Relaxed structures from a DFT study of P substituting for Cu at the coincidence interface of Al-terminated θ-CuAl2(001) with N-terminated WC-type TaN(0001)

They can include metastable forms and reference structures, such as a clean host or a free molecule. Learned potentials proposed many of the starting structures, and made any amorphous part.

A periodic cell (Al70Cu34N60PTa45), relaxed in r2SCAN with the first 48 atoms held:
210
Lattice="6.0007 6.0007 0 -12.0015 6.0007 0 1.5852 -1.3009 23.6396" pbc="T T T"
Al -7.888 7.92 0.048
Al -6.101 5.564 0.121
Cu -2.649 1.955 0.207
Cu -4.348 3.861 0.344
Cu -5.014 10.534 0.313
Cu 1.982 3.506 0.373
Ta 2.414 3.296 19.545
Ta -8.792 6.501 19.523
Ta 0.441 1.294 19.583
Ta -2.379 2.1 19.61
Ta -5.167 2.895 19.628
Ta -8.007 3.704 19.608
Ta -0.363 4.107 19.622
Ta 4.445 5.267 19.611
Ta -6.003 5.741 19.588
Ta 1.62 6.073 19.624
Ta -3.972 7.672 19.572
Ta -6.811 8.509 19.629
Ta -4.737 10.483 19.587
Ta -3.17 4.881 19.679
Ta -1.151 6.881 19.659
N 3.539 2.09 20.931
N -4.884 4.519 20.934
N -5.588 7.357 20.91
N 1.65 0.088 20.95
N -1.157 0.886 21.026
N -3.944 1.644 20.988
N 0.851 2.896 20.973
N -1.916 3.66 20.967
N 5.71 4.121 21.015
N 2.834 4.846 21.013
N -7.643 5.353 20.952
N 0.045 5.705 20.963
N -2.757 6.54 20.968
N -3.585 9.213 20.992
N -0.752 8.518 21.182
Al 0.135 -0.305 21.998
Al -0.708 2.571 22.012
Al -6.489 4.3 21.966
Al 3.184 6.413 22.008
Al -2.411 8.03 22.04
Al -5.239 8.851 21.987
Al 2.431 3.262 22.124
Cu -4.394 6.072 22.137
Al -8.789 6.513 22.086
Al 0.871 7.958 22.419
Cu -2.256 4.601 22.759
Al 0.235 5.35 22.809
Cu -0.269 2.601 0.219
Cu 0.594 7.696 0.594
Cu 4.341 4.408 0.696
Cu -1.961 4.694 0.661
Cu -8.519 5.187 0.698
Cu -5.365 7.997 0.722
Al -10.367 6.836 1.021
Al 2.307 5.924 1.403
Al -3.912 6.031 1.715
Al -3.238 8.95 1.662
Al -1.055 0.725 1.787
Al -1.276 6.955 2.029
Al 0.174 4.265 2.128
Al -5.945 3.806 2.205
Al -3.053 2.764 2.316
Al -7.148 6.777 2.29
Al -8.884 8.772 2.415
Al -5.957 9.913 2.419
Cu 0.838 1.934 3.053
Cu -8.068 4.66 3.109
Cu -2.082 4.874 3.117
Cu 0.879 7.615 3.126
Cu 3.941 4.884 3.206
Cu -5.05 7.745 3.16
Al -9.195 6.754 4.275
Al -1.122 2.771 4.366
Al -4.194 3.868 4.395
Al -6.029 5.742 4.431
Al 5.955 5.812 4.419
Al 2.928 6.8 4.405
Al -3.055 6.851 4.356
Al -1.151 8.7 4.414
Al -4.103 9.857 4.362
Al -0.044 5.731 4.529
Al 1.837 3.869 4.572
Al -7.23 8.703 4.554
Cu -8.119 4.833 5.519
Cu -2.113 4.814 5.51
Cu -5.086 7.849 5.54
Cu 0.869 1.779 5.616
Cu 0.875 7.77 5.639
Cu 3.937 4.811 5.683
Al -3.04 2.804 6.545
Al -6.017 3.952 6.559
Al -10.121 5.844 6.742
Al -4.134 5.814 6.676
Al -3.067 8.822 6.665
Al -1.168 0.869 6.771
Al -0.067 3.726 6.821
Al -1.217 6.787 6.771
Al -7.107 6.904 6.754
Al -6.112 9.848 6.787
Al 2.874 2.769 6.887
Al 1.963 5.628 6.86
Cu -8.047 4.83 7.936
Cu -2.029 4.729 7.968
Cu -4.962 7.931 7.983
Al 0.95 7.778 8.135
Cu -4.271 4.081 8.527
Al 0.513 1.458 8.91
Al 4.201 5.185 8.887
Al -2.325 2.22 8.993
Al -8.802 6.889 9.027
Al -4.817 10.518 8.97
Al -6.01 5.979 9.086
Al -3.277 6.494 9.12
P -6.532 3.479 9.155
Cu -6.934 8.725 9.189
Cu -2.927 8.955 9.225
Cu 2.386 3.313 9.276
Cu -0.208 3.898 9.323
Cu 1.778 5.909 9.333
Cu -0.842 6.572 9.317
Al 4 3.687 11.236
Al -9.227 4.883 11.192
Al -1.525 5.182 11.244
Al 5.979 5.728 11.171
Al -7.184 6.91 11.243
Al -5.197 8.916 11.188
Al 2.003 1.708 11.264
Al -0.828 2.541 11.291
Al 1.247 4.452 11.261
Al 3.175 6.544 11.27
Al 0.508 7.186 11.289
Al -2.306 7.963 11.275
Al -6.335 4.13 11.381
Al -4.404 6.026 11.365
N -1.184 0.892 12.313
N -7.612 5.275 12.293
N -10.391 6.083 12.313
N -5.572 7.316 12.316
N -8.373 8.079 12.338
N -0.753 8.467 12.292
N -3.59 9.275 12.334
N -6.381 10.102 12.314
N 0.836 2.868 12.367
N -1.918 3.703 12.406
N -4.83 4.531 12.404
N 2.844 4.868 12.358
N 0.038 5.654 12.395
N -2.758 6.457 12.37
N 2.008 7.62 12.4
Ta 0.416 1.283 13.803
Ta -2.396 2.102 13.776
Ta -5.159 2.881 13.777
Ta 2.432 3.279 13.815
Ta -0.367 4.081 13.834
Ta -3.176 4.864 13.787
Ta 4.424 5.292 13.801
Ta -5.991 5.697 13.817
Ta 1.631 6.073 13.831
Ta -8.785 6.481 13.791
Ta -1.169 6.878 13.825
Ta -3.977 7.691 13.807
Ta -6.775 8.494 13.795
Ta -1.988 9.682 13.797
Ta -4.785 10.489 13.789
N 1.618 0.085 15.226
N -1.185 0.894 15.238
N -3.981 1.692 15.242
N 3.626 2.086 15.229
N 0.823 2.882 15.247
N -1.983 3.69 15.247
N 5.623 4.092 15.233
N -4.781 4.488 15.236
N 2.831 4.889 15.248
N -7.587 5.282 15.234
N -2.778 6.482 15.247
N -5.578 7.298 15.239
N -0.775 8.491 15.24
N -3.58 9.289 15.233
N 0.019 5.694 15.268
Ta 0.419 1.287 16.69
Ta -2.377 2.09 16.704
Ta -5.176 2.889 16.709
Ta 2.426 3.29 16.689
Ta -7.97 3.681 16.698
Ta -0.379 4.09 16.716
Ta -3.176 4.886 16.719
Ta 4.429 5.291 16.7
Ta -5.974 5.687 16.698
Ta 1.626 6.092 16.716
Ta -8.777 6.485 16.674
Ta -1.173 6.889 16.723
Ta -3.971 7.681 16.698
Ta -6.773 8.491 16.695
Ta -4.775 10.485 16.689
N 1.613 0.092 18.101
N -1.178 0.89 18.125
N -3.98 1.699 18.145
N 3.622 2.098 18.098
N 0.819 2.888 18.113
N 5.627 4.093 18.128
N 2.834 4.897 18.125
N -7.582 5.291 18.111
N 0.023 5.699 18.15
N -5.591 7.305 18.113
N -0.774 8.497 18.148
N -3.572 9.288 18.116
N -1.984 3.695 18.152
N -4.779 4.494 18.151
N -2.766 6.475 18.152

A periodic cell (Al70Cu34N60PTa45), relaxed in r2SCAN with the first 48 atoms held:
210
Lattice="6.0007 6.0007 0 -12.0015 6.0007 0 1.5852 -1.3009 23.6396" pbc="T T T"
Al -7.888 7.92 0.048
Al -6.101 5.564 0.121
Cu -2.649 1.955 0.207
Cu -4.348 3.861 0.344
Cu -5.014 10.534 0.313
Cu 1.982 3.506 0.373
Ta 2.414 3.296 19.545
Ta -8.792 6.501 19.523
Ta 0.441 1.294 19.583
Ta -2.379 2.1 19.61
Ta -5.167 2.895 19.628
Ta -8.007 3.704 19.608
Ta -0.363 4.107 19.622
Ta 4.445 5.267 19.611
Ta -6.003 5.741 19.588
Ta 1.62 6.073 19.624
Ta -3.972 7.672 19.572
Ta -6.811 8.509 19.629
Ta -4.737 10.483 19.587
Ta -3.17 4.881 19.679
Ta -1.151 6.881 19.659
N 3.539 2.09 20.931
N -4.884 4.519 20.934
N -5.588 7.357 20.91
N 1.65 0.088 20.95
N -1.157 0.886 21.026
N -3.944 1.644 20.988
N 0.851 2.896 20.973
N -1.916 3.66 20.967
N 5.71 4.121 21.015
N 2.834 4.846 21.013
N -7.643 5.353 20.952
N 0.045 5.705 20.963
N -2.757 6.54 20.968
N -3.585 9.213 20.992
N -0.752 8.518 21.182
Al 0.135 -0.305 21.998
Al -0.708 2.571 22.012
Al -6.489 4.3 21.966
Al 3.184 6.413 22.008
Al -2.411 8.03 22.04
Al -5.239 8.851 21.987
Al 2.431 3.262 22.124
Cu -4.394 6.072 22.137
Al -8.789 6.513 22.086
Al 0.871 7.958 22.419
Cu -2.256 4.601 22.759
Al 0.235 5.35 22.809
Cu -0.264 2.569 0.219
Cu 0.587 7.698 0.603
Cu 4.337 4.406 0.697
Cu -1.966 4.681 0.663
Cu -8.526 5.17 0.698
Cu -5.391 7.982 0.738
Al -10.385 6.823 1.024
Al 2.278 5.909 1.456
Al -3.906 6.049 1.697
Al -3.268 8.931 1.654
Al -1.097 0.723 1.832
Al -1.284 6.929 2.041
Al 0.133 4.212 2.113
Al -5.969 3.791 2.224
Al -3.116 2.74 2.32
Al -7.169 6.729 2.303
Al -8.906 8.732 2.41
Al -5.981 9.882 2.423
Cu 0.805 1.888 3.065
Cu -8.115 4.614 3.119
Cu -2.143 4.842 3.119
Cu 3.909 4.837 3.224
Cu 0.838 7.603 3.156
Cu -5.088 7.694 3.181
Al -1.179 2.723 4.346
Al -9.233 6.717 4.273
Al -3.098 6.808 4.397
Al 2.906 6.768 4.373
Al -4.16 9.794 4.39
Al -4.267 3.783 4.459
Al 1.773 3.814 4.52
Al -6.101 5.656 4.491
Al -0.128 5.69 4.484
Al 5.894 5.762 4.456
Al -1.181 8.662 4.479
Al -7.283 8.667 4.559
Cu -8.2 4.786 5.528
Cu -2.18 4.758 5.517
Cu 0.815 1.742 5.618
Cu -5.153 7.775 5.555
Cu 3.848 4.777 5.735
Cu 0.843 7.687 5.691
Al -3.091 2.745 6.599
Al 1.735 5.537 6.669
Al -4.224 5.686 6.671
Al -10.189 5.811 6.721
Al -3.147 8.766 6.725
Al -1.207 0.834 6.799
Al -0.205 3.651 6.798
Al -6.21 3.808 6.764
Al -1.239 6.746 6.801
Al -7.205 6.831 6.777
Al -6.179 9.773 6.807
Al 2.788 2.733 6.892
Cu -2.101 4.726 7.993
Cu -8.243 4.762 7.984
Cu -5.096 7.789 7.981
Al 0.951 7.671 8.221
Cu -4.33 3.955 8.629
Al 0.539 1.504 8.915
Al -2.18 2.36 9.016
Al 4.353 5.203 8.956
Al -8.807 6.872 9.03
Al -4.848 10.537 8.955
Al -6.122 5.71 9.088
Al -3.429 6.409 9.11
Cu -6.667 3.184 9.23
Cu -6.992 8.728 9.177
Cu -3.143 8.845 9.237
Cu 2.413 3.285 9.305
Cu -0.149 4.03 9.311
P 1.878 5.729 9.321
Cu -1.013 6.653 9.326
Al 4.029 3.692 11.246
Al -9.177 4.884 11.174
Al -1.521 5.208 11.247
Al 5.994 5.751 11.182
Al 3.246 6.6 11.238
Al -7.171 6.923 11.227
Al -2.273 7.998 11.246
Al -5.167 8.906 11.162
Al 2.015 1.703 11.271
Al -0.804 2.55 11.281
Al -6.313 4.122 11.349
Al 1.237 4.425 11.313
Al 0.446 7.319 11.27
Al -4.391 6.022 11.384
N -1.16 0.908 12.337
N 2.85 4.896 12.314
N -7.597 5.289 12.306
N 0.066 5.681 12.348
N -10.376 6.089 12.315
N -5.561 7.321 12.3
N 2.014 7.62 12.342
N -8.363 8.087 12.339
N -3.564 9.288 12.322
N -6.359 10.109 12.303
N 0.842 2.865 12.38
N -1.901 3.715 12.396
N -4.827 4.539 12.425
N -2.747 6.477 12.361
N -0.759 8.479 12.363
Ta 0.427 1.29 13.812
Ta -2.386 2.114 13.765
Ta -5.149 2.892 13.78
Ta 2.443 3.289 13.81
Ta -0.357 4.093 13.829
Ta -3.165 4.875 13.786
Ta 4.433 5.302 13.793
Ta -5.983 5.704 13.817
Ta 1.641 6.087 13.808
Ta -8.774 6.489 13.79
Ta -1.159 6.885 13.827
Ta -3.964 7.7 13.8
Ta -6.762 8.502 13.79
Ta -1.976 9.69 13.801
Ta -4.771 10.496 13.781
N 1.625 0.09 15.226
N -1.179 0.9 15.235
N -3.972 1.697 15.233
N 3.634 2.095 15.225
N 0.831 2.89 15.246
N -1.974 3.697 15.241
N 5.631 4.099 15.226
N -4.773 4.496 15.237
N 2.838 4.898 15.239
N -7.58 5.289 15.235
N -2.771 6.489 15.247
N -5.569 7.304 15.236
N -0.766 8.495 15.245
N -3.571 9.295 15.231
N 0.03 5.701 15.261
Ta 0.425 1.291 16.69
Ta -2.372 2.094 16.7
Ta -5.17 2.893 16.709
Ta 2.431 3.296 16.686
Ta -7.965 3.685 16.699
Ta -0.372 4.095 16.713
Ta -3.17 4.891 16.718
Ta 4.434 5.295 16.696
Ta -5.969 5.692 16.698
Ta 1.632 6.097 16.709
Ta -8.771 6.49 16.674
Ta -1.167 6.892 16.723
Ta -3.966 7.686 16.696
Ta -6.768 8.496 16.692
Ta -4.77 10.489 16.687
N 1.616 0.094 18.101
N -1.176 0.892 18.123
N -3.976 1.7 18.143
N 3.625 2.101 18.097
N 0.822 2.891 18.112
N 5.629 4.095 18.127
N 2.837 4.9 18.123
N -7.579 5.294 18.111
N 0.027 5.701 18.148
N -5.588 7.308 18.112
N -0.771 8.499 18.148
N -3.57 9.291 18.116
N -1.981 3.697 18.15
N -4.776 4.497 18.15
N -2.764 6.478 18.151

A periodic cell (Al70Cu34N60PTa45), relaxed in r2SCAN with the first 48 atoms held:
210
Lattice="6.0007 6.0007 0 -12.0015 6.0007 0 1.5852 -1.3009 23.6396" pbc="T T T"
Al -7.888 7.92 0.048
Al -6.101 5.564 0.121
Cu -2.649 1.955 0.207
Cu -4.348 3.861 0.344
Cu -5.014 10.534 0.313
Cu 1.982 3.506 0.373
Ta 2.414 3.296 19.545
Ta -8.792 6.501 19.523
Ta 0.441 1.294 19.583
Ta -2.379 2.1 19.61
Ta -5.167 2.895 19.628
Ta -8.007 3.704 19.608
Ta -0.363 4.107 19.622
Ta 4.445 5.267 19.611
Ta -6.003 5.741 19.588
Ta 1.62 6.073 19.624
Ta -3.972 7.672 19.572
Ta -6.811 8.509 19.629
Ta -4.737 10.483 19.587
Ta -3.17 4.881 19.679
Ta -1.151 6.881 19.659
N 3.539 2.09 20.931
N -4.884 4.519 20.934
N -5.588 7.357 20.91
N 1.65 0.088 20.95
N -1.157 0.886 21.026
N -3.944 1.644 20.988
N 0.851 2.896 20.973
N -1.916 3.66 20.967
N 5.71 4.121 21.015
N 2.834 4.846 21.013
N -7.643 5.353 20.952
N 0.045 5.705 20.963
N -2.757 6.54 20.968
N -3.585 9.213 20.992
N -0.752 8.518 21.182
Al 0.135 -0.305 21.998
Al -0.708 2.571 22.012
Al -6.489 4.3 21.966
Al 3.184 6.413 22.008
Al -2.411 8.03 22.04
Al -5.239 8.851 21.987
Al 2.431 3.262 22.124
Cu -4.394 6.072 22.137
Al -8.789 6.513 22.086
Al 0.871 7.958 22.419
Cu -2.256 4.601 22.759
Al 0.235 5.35 22.809
Cu -0.272 2.596 0.196
Cu 0.591 7.699 0.606
Cu 4.34 4.427 0.705
Cu -1.964 4.693 0.662
Cu -8.52 5.203 0.708
Cu -5.368 7.99 0.729
Al -10.385 6.839 1.028
Al 2.288 5.918 1.444
Al -3.896 6.047 1.705
Al -3.255 8.965 1.657
Al -1.082 0.776 1.849
Al 0.149 4.226 2.116
Al -1.276 6.97 2.059
Al -5.943 3.828 2.234
Al -3.068 2.792 2.316
Al -7.145 6.766 2.304
Al -8.889 8.773 2.41
Al -5.957 9.91 2.422
Cu 0.845 1.927 3.077
Cu -8.085 4.652 3.118
Cu -2.098 4.881 3.14
Cu 0.876 7.649 3.139
Cu 3.944 4.884 3.221
Cu -5.053 7.725 3.174
Al -1.141 2.762 4.339
Al -9.207 6.762 4.287
Al 5.953 5.829 4.434
Al -3.061 6.837 4.408
Al 2.932 6.818 4.394
Al -4.133 9.836 4.385
Al -4.21 3.848 4.455
Al 1.846 3.903 4.539
Al -6.072 5.697 4.489
Al -0.066 5.756 4.492
Al -1.165 8.703 4.467
Al -7.25 8.699 4.554
Cu -8.174 4.824 5.525
Cu -5.125 7.81 5.545
Cu -2.116 4.8 5.564
Cu 0.873 7.773 5.645
Cu 0.863 1.822 5.66
Cu 3.937 4.833 5.701
Al -3.055 2.791 6.609
Al -0.032 3.865 6.675
Al -4.192 5.713 6.68
Al -10.186 5.829 6.718
Al -3.118 8.811 6.731
Al -1.157 0.887 6.792
Al -6.181 3.857 6.752
Al 1.961 5.71 6.821
Al -1.231 6.797 6.793
Al -7.189 6.874 6.779
Al -6.146 9.783 6.791
Al 2.865 2.833 6.907
Cu -8.244 4.818 7.972
Cu -5.036 7.79 7.968
Cu -1.994 4.65 8.055
Al 0.896 7.754 8.179
Cu -4.313 4 8.652
Al 4.173 5.069 8.841
Al 0.436 1.394 8.98
Al -2.485 1.941 9.027
Al -8.86 6.899 9.03
Al -4.908 10.553 8.953
Al -6.109 5.762 9.079
Al -3.34 6.421 9.115
Cu -6.727 3.262 9.195
Cu -6.949 8.653 9.177
Cu 2.345 3.282 9.307
Cu 1.755 5.834 9.331
Cu -0.921 6.624 9.328
Cu -3.176 8.898 9.258
P -0.173 3.945 9.352
Al 4.016 3.675 11.223
Al -9.178 4.884 11.161
Al 5.968 5.733 11.19
Al -7.184 6.911 11.228
Al 0.517 7.24 11.243
Al -2.249 7.996 11.23
Al -5.164 8.901 11.173
Al 1.996 1.701 11.278
Al -0.882 2.486 11.258
Al -6.307 4.101 11.34
Al 1.289 4.476 11.313
Al -1.582 5.255 11.291
Al 3.17 6.523 11.281
Al -4.402 6.019 11.365
N -1.191 0.877 12.339
N 0.812 2.876 12.332
N -7.6 5.281 12.3
N -10.389 6.08 12.307
N -5.566 7.315 12.296
N -8.372 8.081 12.336
N -0.746 8.461 12.346
N -3.568 9.285 12.323
N -6.371 10.095 12.301
N -1.91 3.704 12.362
N -4.83 4.536 12.421
N 2.86 4.867 12.372
N 0.043 5.656 12.358
N -2.758 6.482 12.367
N 2.006 7.619 12.398
Ta 0.414 1.285 13.799
Ta -2.398 2.103 13.771
Ta -5.157 2.883 13.782
Ta 2.431 3.277 13.811
Ta -0.369 4.08 13.817
Ta -3.175 4.868 13.784
Ta 4.428 5.288 13.809
Ta -5.988 5.699 13.812
Ta 1.629 6.074 13.829
Ta -8.783 6.481 13.786
Ta -1.165 6.879 13.827
Ta -3.969 7.696 13.798
Ta -6.77 8.494 13.788
Ta -1.979 9.683 13.794
Ta -4.777 10.49 13.779
N 1.619 0.086 15.222
N -1.184 0.893 15.237
N -3.979 1.691 15.241
N 3.628 2.088 15.224
N 0.821 2.884 15.24
N -1.981 3.691 15.239
N 5.628 4.09 15.229
N -4.779 4.492 15.236
N 2.832 4.887 15.248
N -7.585 5.284 15.231
N -2.776 6.485 15.246
N -5.574 7.299 15.234
N -0.771 8.491 15.244
N -3.575 9.291 15.229
N 0.019 5.691 15.264
Ta 0.42 1.287 16.687
Ta -2.376 2.09 16.702
Ta -5.174 2.89 16.711
Ta 2.426 3.29 16.686
Ta -7.968 3.682 16.697
Ta -0.378 4.09 16.711
Ta -3.174 4.887 16.717
Ta 4.43 5.29 16.701
Ta -5.973 5.689 16.696
Ta 1.627 6.092 16.715
Ta -8.775 6.485 16.672
Ta -1.171 6.889 16.723
Ta -3.969 7.683 16.695
Ta -6.772 8.491 16.692
Ta -4.773 10.485 16.686
N 1.614 0.092 18.1
N -1.177 0.89 18.124
N -3.978 1.698 18.145
N 3.623 2.099 18.097
N 0.819 2.888 18.111
N 5.628 4.092 18.127
N -4.778 4.496 18.15
N 2.834 4.897 18.125
N -7.581 5.292 18.11
N 0.024 5.698 18.149
N -5.59 7.306 18.112
N -0.773 8.497 18.148
N -3.572 9.289 18.115
N -1.983 3.695 18.151
N -2.766 6.476 18.151

A periodic cell (Al70Cu34N60PTa45), relaxed in r2SCAN with the first 48 atoms held:
210
Lattice="6.0007 6.0007 0 -12.0015 6.0007 0 1.5852 -1.3009 23.6396" pbc="T T T"
Al -7.888 7.92 0.048
Al -6.101 5.564 0.121
Cu -2.649 1.955 0.207
Cu -4.348 3.861 0.344
Cu -5.014 10.534 0.313
Cu 1.982 3.506 0.373
Ta 2.414 3.296 19.545
Ta -8.792 6.501 19.523
Ta 0.441 1.294 19.583
Ta -2.379 2.1 19.61
Ta -5.167 2.895 19.628
Ta -8.007 3.704 19.608
Ta -0.363 4.107 19.622
Ta 4.445 5.267 19.611
Ta -6.003 5.741 19.588
Ta 1.62 6.073 19.624
Ta -3.972 7.672 19.572
Ta -6.811 8.509 19.629
Ta -4.737 10.483 19.587
Ta -3.17 4.881 19.679
Ta -1.151 6.881 19.659
N 3.539 2.09 20.931
N -4.884 4.519 20.934
N -5.588 7.357 20.91
N 1.65 0.088 20.95
N -1.157 0.886 21.026
N -3.944 1.644 20.988
N 0.851 2.896 20.973
N -1.916 3.66 20.967
N 5.71 4.121 21.015
N 2.834 4.846 21.013
N -7.643 5.353 20.952
N 0.045 5.705 20.963
N -2.757 6.54 20.968
N -3.585 9.213 20.992
N -0.752 8.518 21.182
Al 0.135 -0.305 21.998
Al -0.708 2.571 22.012
Al -6.489 4.3 21.966
Al 3.184 6.413 22.008
Al -2.411 8.03 22.04
Al -5.239 8.851 21.987
Al 2.431 3.262 22.124
Cu -4.394 6.072 22.137
Al -8.789 6.513 22.086
Al 0.871 7.958 22.419
Cu -2.256 4.601 22.759
Al 0.235 5.35 22.809
Cu -0.266 2.595 0.24
Cu 0.589 7.692 0.606
Cu 4.331 4.407 0.686
Cu -1.974 4.686 0.666
Cu -8.527 5.155 0.69
Cu -5.392 7.978 0.738
Al -10.365 6.823 1.016
Al 2.295 5.918 1.403
Al -3.282 8.926 1.65
Al -3.922 6.04 1.72
Al -1.078 0.711 1.793
Al -1.302 6.94 2.036
Al 0.149 4.279 2.123
Al -5.966 3.786 2.222
Al -3.107 2.737 2.323
Al -7.178 6.735 2.291
Al -8.894 8.757 2.403
Al -5.991 9.878 2.412
Cu 0.803 1.93 3.029
Cu -8.12 4.604 3.098
Cu -2.134 4.853 3.125
Cu 0.835 7.585 3.145
Cu 3.911 4.867 3.211
Cu -5.102 7.705 3.201
Al -9.223 6.72 4.21
Al -1.191 2.739 4.356
Al -4.263 3.805 4.433
Al 5.914 5.785 4.416
Al -3.125 6.808 4.417
Al 2.886 6.762 4.428
Al -4.159 9.791 4.381
Al 1.799 3.876 4.543
Al -6.1 5.66 4.457
Al -0.119 5.705 4.548
Al -1.199 8.66 4.46
Al -7.288 8.668 4.558
Cu -8.2 4.762 5.503
Cu -2.185 4.771 5.522
Cu 0.801 1.785 5.563
Cu -5.182 7.78 5.593
Cu 3.895 4.762 5.723
Cu 0.825 7.717 5.655
Al -3.117 2.773 6.577
Al -4.246 5.694 6.693
Al -10.12 5.919 6.661
Al -7.265 6.792 6.672
Al -6.009 9.929 6.659
Al -1.217 0.863 6.759
Al 2.756 2.727 6.831
Al -0.17 3.705 6.809
Al -6.216 3.803 6.751
Al -1.29 6.777 6.805
Al -3.165 8.79 6.788
Al 1.896 5.577 6.873
Cu -2.149 4.708 7.991
Cu -8.241 4.836 7.973
Cu -5.186 7.849 8.006
Al 0.924 7.696 8.18
Cu -4.372 3.965 8.638
Al 0.494 1.549 8.904
Al 4.274 5.127 8.902
Al -4.831 10.79 8.91
Al -2.337 2.204 9.001
Al -8.785 6.976 9.01
Al -6.116 5.68 9.066
Al -3.382 6.515 9.084
Cu -0.763 9.168 9.201
Cu 2.297 3.351 9.261
Cu -0.258 3.984 9.316
Cu 1.84 5.852 9.337
Cu -0.924 6.559 9.32
Cu -3.25 8.992 9.309
P -6.849 8.57 9.412
Al -9.159 4.887 11.174
Al 5.98 5.751 11.18
Al 0.528 7.232 11.237
Al -2.22 7.969 11.203
Al -5.11 8.915 11.206
Al 2.013 1.707 11.261
Al -0.816 2.553 11.279
Al 3.985 3.735 11.262
Al -6.295 4.086 11.335
Al 1.236 4.482 11.272
Al -1.522 5.205 11.269
Al 3.179 6.554 11.271
Al -7.17 6.868 11.26
Al -4.383 6.023 11.36
N -1.176 0.9 12.31
N -7.588 5.274 12.312
N -10.375 6.086 12.305
N -5.553 7.318 12.292
N -8.356 8.089 12.32
N -0.739 8.464 12.346
N -6.358 10.103 12.282
N 0.846 2.879 12.36
N -1.905 3.708 12.404
N -4.82 4.539 12.415
N 2.847 4.883 12.371
N 0.054 5.675 12.389
N -2.742 6.475 12.352
N 2.015 7.63 12.398
N -3.556 9.297 12.352
Ta 0.426 1.291 13.8
Ta -2.386 2.11 13.774
Ta -5.147 2.888 13.782
Ta 2.442 3.285 13.813
Ta -0.356 4.088 13.832
Ta -3.164 4.872 13.786
Ta 4.437 5.299 13.8
Ta -5.977 5.701 13.813
Ta 1.639 6.082 13.831
Ta -8.773 6.489 13.787
Ta -1.157 6.884 13.826
Ta -3.958 7.698 13.799
Ta -6.761 8.499 13.782
Ta -1.97 9.685 13.8
Ta -4.769 10.498 13.782
N 1.627 0.091 15.223
N -1.176 0.898 15.236
N -3.971 1.697 15.245
N 3.638 2.093 15.224
N 0.832 2.887 15.245
N -1.974 3.695 15.246
N 5.634 4.095 15.225
N -4.771 4.496 15.238
N 2.84 4.893 15.247
N -7.577 5.288 15.233
N -2.769 6.488 15.247
N -5.568 7.304 15.233
N -0.765 8.494 15.246
N -3.569 9.294 15.231
N 0.028 5.698 15.27
Ta 0.426 1.29 16.688
Ta -2.371 2.093 16.703
Ta -5.17 2.893 16.711
Ta 2.433 3.293 16.687
Ta -7.964 3.685 16.698
Ta -0.372 4.093 16.715
Ta -3.17 4.89 16.718
Ta 4.436 5.294 16.698
Ta -5.968 5.692 16.697
Ta 1.633 6.095 16.716
Ta -8.77 6.488 16.672
Ta -1.167 6.892 16.724
Ta -3.965 7.685 16.695
Ta -6.767 8.494 16.69
Ta -4.768 10.488 16.686
N 1.617 0.093 18.1
N -1.174 0.891 18.123
N -3.976 1.7 18.146
N 3.626 2.1 18.097
N 0.822 2.889 18.112
N 5.63 4.094 18.127
N 2.838 4.899 18.125
N -7.578 5.294 18.111
N -5.588 7.308 18.112
N -0.77 8.499 18.149
N -3.569 9.29 18.116
N -1.981 3.697 18.152
N -4.776 4.497 18.151
N 0.026 5.7 18.15
N -2.764 6.478 18.152
